Computed values

yttrium gold silicide (YAu2Si2) (space group I4/mmm, #139), (101)-oriented surface, top layer Au, then Si; r²SCAN; workfunction 4.8 eV
gallium tin oxide (Ga4SnO7) (space group Pmn21, #31), Sn interstitial, at the chemical potential limit most favorable to the defect; r2SCAN with HSE06 band edges (remark: further charges may be stable); formation energy with the Fermi level at midgap 1.45 eV
indium aluminum antimonide (InAl2Sb3) (space group Cc, #9), (010)-oriented surface, top layer InAlSb2, then Al2Sb2, from the bulk band edges; HSE06; ionisation energy 5.1 eV
orthorhombic La2TiO5, La interstitial; r2SCAN with HSE06 band edges (remark: further charges may be stable); emission linewidth at room temperature for hole capture by the +2 charge state 0.60 eV